Calculated properties

At the r²SCAN level, Cs5Ir14O28 (P-6) shows a density of 7.61 g/cm^3, an E<sub>compound</sub> − E<sub>competing</sub> phases of 113 meV per atom, a cohesive energy of 4.81 eV/atom and a density of states at the Fermi energy of 0.38 per eV per atom.
According to r2SCAN+rVV10, triclinic AsBO<sub>6</sub>Si (P1) has an energy separation to the next conduction band at the CBM of 3.54 eV, a minimum VB1–VB2 splitting over states near the VBM of 0.18 eV, an effective hole mass m<sub>h</sub>* along the direction of smallest mass of 2.57 m_0, a largest principal effective mass of holes of 13.58 m_0, an absolute VBM offset between spin channels of 0.00 eV and a VB1–VB2 splitting at the VBM of 0.65 eV.
According to r2SCAN+rVV10, the (1 0 1) surface plane of orthorhombic Ga<sub>2</sub>NaPt (Pnma) has a work function Φ of 2.47 eV.
At the r²SCAN level, cubic Bi<sub>3</sub>O<sub>11</sub>Ti<sub>3</sub> (Pn-3) shows a density of 7.86 g/cm^3, an E<sub>compound</sub> − E<sub>competing</sub> phases of 49 meV per atom, a cohesive energy of 5.38 eV/atom and a density of states at the Fermi energy of 0.30 per eV per atom.
At the r2SCAN+rVV10 level, trigonal Br<sub>2</sub>Sr<sub>2</sub>Te (P-3m1) shows a modulus of rigidity of 12 GPa and a Young's modulus (Y) of 31 GPa.
According to r²SCAN, hexagonal AlB<sub>4</sub>V (P6/mmm) has a calculated band gap of 0.00 eV.
At the r²SCAN level, monoclinic Ag<sub>11</sub>Sb (C2/m) shows a magnetization M of 0.00 μB/atom.
At the HSE level, triclinic Al<sub>15</sub>IrO<sub>40</sub>Ti<sub>8</sub> (P1) shows a calculated band gap of 2.94 eV.
At the r2SCAN+U level, trigonal CoMn<sub>7</sub>O<sub>48</sub>Se<sub>8</sub>Sr<sub>8</sub> (P312) shows a modulus of rigidity of 59 GPa and a Young's modulus (Y) of 152 GPa.
At the r²SCAN level, Mg7Zn5O12 (P4/mmm) shows a B<sub>0</sub> of 177 GPa.
At the r²SCAN level, orthorhombic Ac<sub>3</sub>BSe<sub>6</sub> (Cmc2<sub>1</sub>) shows a formation enthalpy of -1.75 eV/atom.
According to r²SCAN, orthorhombic Ge<sub>3</sub>O<sub>8</sub>Si (Cmmm) has a calculated band gap of 3.21 eV.
At the r²SCAN level, tetragonal CuRh<sub>3</sub> (I4/mmm) shows a modulus of rigidity of 112 GPa and a Young's modulus (Y) of 291 GPa.
According to r²SCAN, trigonal O<sub>6</sub>SbTiTl (P312) has a modulus of rigidity of 58 GPa and a Young's modulus (Y) of 153 GPa.
According to r2SCAN+rVV10, monoclinic O<sub>6</sub>PbSnTi (P2<sub>1</sub>/c) has a B<sub>0</sub> of 186 GPa.
At the r2SCANh level, Cs2Cd3OS3 (C2) shows a formation enthalpy of -1.10 eV/atom.
At the r²SCAN level, the (101) surface of β-MoGe2 (I4/mmm) shows a work function Φ of 4.94 eV.
According to r2SCAN+rVV10, rhombohedral ClGeN (R3m) has an interlayer sliding barrier of 1.00 meV Å⁻².
According to r2SCAN (on a learned potential's structures, which DFT didn't relax again where its forces were small, with any size correction from that potential's own relaxations), orthorhombic AlO<sub>5</sub>ScSr<sub>2</sub> (Ima2) (ion: Cu, by: interstitial, directions: 1) has a copper interstitial migration energy along the most favorable pathway of 1.12 eV.
At the r²SCAN level, OsIr (P-3m1) shows a formation enthalpy of -0.01 eV/atom.
According to r²SCAN, tetragonal cerium dialuminide (I4<sub>1</sub>/amd) has a magnetization M of 0.00 μB/atom.
At the r²SCAN level, orthorhombic Nb<sub>3</sub>O<sub>20</sub>Ru<sub>7</sub> (Cmm2) (remark: the magnetic order is undecided) shows a magnetization M of 0.13 μB/atom.
At the GGA-PBEsol level, monoclinic As<sub>7</sub>BNi<sub>8</sub>TiZr<sub>7</sub> (Pm) shows a density of 8.10 g/cm^3, an E<sub>compound</sub> − E<sub>competing</sub> phases of 41 meV per atom and a density of states at the Fermi energy of 0.53 per eV per atom.
At the r2SCAN+rVV10 level, the (12-32) surface plane of rhombohedral perovskite potassium niobate shows a surface energy per unit area of 1.19 J/m2.